{"formula": "CCCH2CH2CHO* + O* → CCCH2CH2CO* + OH* on Ir(100)", "xc": "rev-vdW-DF2", "remark": "this method missed its lab check", "ΔE‡ from the separately adsorbed reactants [eV]": 0.47}
{"formula": "the aqueous cleavage of the Si-C bond of Si(OH)3-CH3 (a cluster model of a low-k organosilicate) by HF2⁻", "case": "2 further explicit waters, etchant at 1 mol/L, associative path", "xc": "PBE0-D3(BJ)/SMD//B3LYP-D4", "remark": "this method missed its lab check", "ΔG of the reactant complex vs. separated reactants (25 °C) [kJ/mol]": 2.7, "free energy of the Si–F bond-forming transition state TS1 relative to the isolated reactants at 25 °C [kJ/mol]": 59.7, "ΔG(INT) vs. separated reactants (adduct, 25 °C) [kJ/mol]": 46.6, "ΔG‡(TS2) with respect to the separated reactants for Si–C scission with H transfer at 25 °C [kJ/mol]": 154.0, "relative free energy of the product complex (PC) at 25 °C, with the sum of the isolated reactants set to zero [kJ/mol]": -85.3}
{"formula": "In-Ga-Zn oxide (amorphous, 4:1:1 metal atomic ratio)", "case": "O atom (of a hydroxyl; neighbours Ga at 2.05 Å (which has 6 O), In at 2.26 Å (5 O), In at 2.34 Å (6 O); H at 0.991 Å; 0.99 Å from the defect) at interstitial H (charge +1; as a hydroxyl; nearest metals Ga at 2.7 Å, In at 2.7 Å, In at 2.8 Å, In at 2.9 Å and In at 3.0 Å)", "xc": "r2SCAN with half a core hole", "remark": "such values missed their lab check; a learned potential made the glass; includes a lasting rearrangement of the glass", "E_onset(with defect) − E_onset(without defect) for the same atom's O K-edge absorption [eV]": 1.87, "E_centroid(with defect) − E_centroid(without defect) for the same atom's O K-edge absorption [eV]": 1.43}
{"formula": "diamond-cubic Ge", "sg": "Fd-3m", "case": "Au on a lattice site, at the measured lattice, charge 0, spin 1/2, about Cs symmetry, nucleus: Ge with 4 Ge at 2.45 Å, 4.0 Å from the atom with the most spin, mean of 2 alike", "xc": "r2SCAN on HSE06 geometries", "remark": "sensitive to the k-mesh", "Voronoi spin population of the atom [electrons]": 0.034}
{"formula": "NiSi", "sg": "Pnma", "case": "vanadium interstitial", "xc": "PBEsol on r2SCAN geometries", "remark": "not checked against measurements; it pushes an atom of Ni off its site", "heat of solution of V from bulk vanadium [eV]": 1.88}
{"formula": "α-cristobalite SiO2(101) with 4.9 single silanols per nm²", "case": "band of the N-N stretch of NH2 bonded to N and Ru (mixed with the wag of NH2 bonded to N and Ru; one mode per cell) at the reacting site after the step O-Ru(EtCp)* + N2H4 → O-Ru(NHNH2)* + EtCpH (earlier: Ru(EtCp)(dmpd) binds at O-H and loses dmpd as Hdmpd; dmpd = 2,4-dimethylpentadienyl), 1.6 nm² cell", "xc": "rev-vdW-DF2", "remark": "not checked against measurements; the product may have lower forms", "surface-normal component of the infrared intensity per cell [km/mol]": 0.2}
{"formula": "WC", "sg": "P-6m2", "case": "Sn impurity, element-rich limits at μ_i = μ_i(pure element) or where a vacancy formation energy reaches zero, other compounds neglected", "xc": "optB86b-vdW on r2SCAN geometries", "remark": "the same calculation in r2SCAN missed its lab check; this route is in doubt", "equilibrium E_a for C-vacancy-assisted diffusion from the ground-state site, W-rich [eV]": 8.69, "C-rich equilibrium activation enthalpy of diffusion via V_C, with its most stable site as the zero of energy [eV]": 10.17}
{"formula": "a free-standing (111) film of 5 cation layers cut from cubic (fluorite, Fm-3m) CeO2", "case": "with 5 HF taken up on each face per 51 Å² cell", "xc": "one-shot HSE06 on r2SCAN+rVV10 orbitals and geometries", "remark": "not checked against measurements; some molecules are loosely bound and turn easily; sensitive to the arrangement of H; one-shot gaps come out too wide in this compound; the k-mesh can miss a band edge", "electron affinity (EA) based on the bulk conduction band edge, averaged over the top and bottom surfaces [eV]": 4.14}